First-principles data

Calculations on Pt19Ag6Au5B4 (platinum silver gold boride) (Cm, #8) with r2SCAN meta-GGA yield a mean atomic volume of 15 Å3/atom. Calculations on Pb3Ru3O10 (lead ruthenium oxide) (I-4m2, #119) with r2SCAN meta-GGA yield a largest atomic magnetic moment of 1.10 Bohr magnetons, a saturation magnetisation μ_0M_s of 0.00 T and a modulus of the electron spin polarization P(E_F) of 0.00 %. With r2SCAN meta-GGA, we obtain for Na3Ga3As4O12 (I-43d, #220) a net magnetization of 0.0 Bohr magnetons per atom. Calculations on Mg2SnSiN4 (I-42m, #121) with HSE06 hybrid DFT yield a calculated band gap E_g of 2.7 eV. Calculations on the (001) surface of Y5CSe4 (I4/m) with r2SCAN meta-GGA (remark: on (001), N next to Y, H to C and Y) yield a r2SCAN activation energy for dissociation of adsorbed NH3 of 0.67 eV and a NH3 dissociation TS energy (r2SCAN) of -0.25 eV. With RPBE, we obtain for the (001) surface of Ni8In3GaN2 (nickel indium gallium nitride) (P2_1/m, #11) an adsorption energy of atomic oxygen at the GGA-RPBE level of 0.69 eV, a ΔE_ads(CO) at the RPBE level of -1.31 eV and a ΔE_O* − ΔE_CO* from RPBE of 2.00 eV. With r2SCAN+U, we obtain for Fe3V2O8(AsO4) (Cmcm, #63) a mean atomic volume of 12 Å3/atom. Calculations on LiYMg6 (P-43m) (compare: mixture) with PBEsol against the same mixture relaxed again yield a PBEsol energy relative to the mixture of competing phases of 50 meV atom⁻¹. Calculations on TiTaAl2 intermetallic (I4/mmm, #139) with r2SCAN meta-GGA yield a net magnetization of 0.0 Bohr magnetons per atom. With r2SCAN meta-GGA, we obtain for Sr2Ir6TlGe2Si2As2 (I4/mmm) a heat of formation of -0.6 eV atom⁻¹. Calculations on Mo2O5(SO4) (P-1, #2) with HSE06+D3 yield a heat of formation of -1.6 eV atom⁻¹. Calculations on Al2ZrTe4 (aluminum zirconium telluride) (P-3m1, #164) with r2SCAN+D4 yield a net magnetization of 0.0 Bohr magnetons per atom. Calculations on Mn2VAl intermetallic (Fm-3m, #225) with r2SCAN meta-GGA yield a heat of formation of -0.4 eV atom⁻¹. With r2SCAN meta-GGA, we obtain for KSn2I4Cl (Cmcm, #63) a net magnetization of 0.0 Bohr magnetons per atom. With DFT (PBEsol), we obtain for SrY9Ga2S8 (strontium yttrium gallium sulfide) (P2/m, #10) a heat of formation of -1.8 eV atom⁻¹. Calculations on LiGd2SiB3O10 (P2_1, #4) with r2SCAN+U, at the ground state's structure yield an estimated depth of the Ce³⁺ 5d level below the conduction band edge of 0.82 eV. Calculations on the (101) surface of LiAlMo2N4 (Pnnm) with r2SCAN meta-GGA yield a surface energy σ of 2.6 J/m2. With r2SCAN+rVV10, we obtain for BaPaWN4 (barium protactinium tungsten nitride) (P4/nmm, #129) a surface energy γ of the lowest-energy face in its most stable termination of 0.43 J/m2. With the study of adsorption in HSE06 (starting from r2SCAN+rVV10's structures), we obtain for the (100) surface of Ba3Sr2Sn4O13 (Cmcm) (slab: large) an adsorption energy E_ads of CO calculated with the HSE06 hybrid functional of -0.64 eV. Calculations on Ba4Sn2RuO10 (I4/mmm) with r2SCAN meta-GGA (remark: the magnetic order is undecided) yield a largest atomic magnetic moment of 1.18 Bohr magnetons, a saturation magnetisation μ_0M_s of 0.10 T, a modulus of the electron spin polarization P(E_F) of 87 % and a lowest energy among non-FM spin configurations, referenced to FM of 0.0 meV per magnetic atom. Calculations on Sn(PO4)(OH)·H2O (P-1, #2) with r2SCAN meta-GGA yield a decomposition energy ΔE_d (compound minus competing phases) of 24 meV atom⁻¹. With r2SCAN+rVV10, we obtain for CsTi9Sb6Te6 (P-31m) a bulk modulus of 29 GPa. Calculations on the (130) surface of CsCuMoS4 (I-4) with r2SCAN meta-GGA yield a surface energy σ of 0.1 J/m2. Calculations on RaGeO3 (R-3m, #166) with r2SCAN meta-GGA yield a mean atomic volume of 14 Å3/atom. Calculations on B4As3P (P6_3mc, #186) with r2SCAN+rVV10 yield a bulk modulus of 151 GPa. With r2SCAN meta-GGA, we obtain for ordered Mg0.5Zn0.5S (P3m1, #156) a mean atomic volume of 19 Å3/atom. With r2SCAN meta-GGA, we obtain for As4SeS2 (Pnma, #62) an ion-clamped dielectric constant (r²SCAN) of 5.89. With r2SCAN meta-GGA, we obtain for TlCoRhO4 (thallium cobalt rhodium oxide) (Pnma, #62) a modulus of elasticity in shear of 31 GPa and a tensile modulus of 79 GPa. Calculations on NiZr2Te4 (nickel zirconium telluride) (P-1, #2) with r2SCAN meta-GGA yield a density of 6.01 g/cm3, a decomposition energy ΔE_d (compound minus competing phases) of 4 meV atom⁻¹, a cohesive energy per atom of 4.50 eV atom⁻¹ and a total density of states (TDOS) at E_F of 0.09 per eV per atom. Calculations on NiCu2Au5 intermetallic (P4/mmm, #123) with r2SCAN meta-GGA yield a heat of formation of 0.0 eV atom⁻¹. With r2SCAN meta-GGA, we obtain for the (10-13) surface of Ti3Mo2SiC4 (P63/mmc) a surface energy σ of 2.3 J/m2. Calculations on Ti8Ru13Ge7 (titanium ruthenium germanide) (P4/nmm, #129) with r2SCAN meta-GGA (remark: the magnetic order is undecided) yield a net magnetization of 0.0 Bohr magnetons per atom.